Within DFT-HSE06, SiSbTe3 [Cm] (remark: doubtful: it includes the strain energy of another functional's geometry) is found to have a relative energy taking the Cm atomic ordering with 33% unlike-species pairs as zero of -0.078 meV/atom. Within optB88-vdW, Sr3Au2Sn3Pb [P1] (Cm order with 67% unlike pairs) (remark: doubtful: it includes the strain energy of another functional's geometry) is found to have a relative energy taking the Cm atomic ordering with 33% unlike-species pairs as zero of -6.694 meV/atom.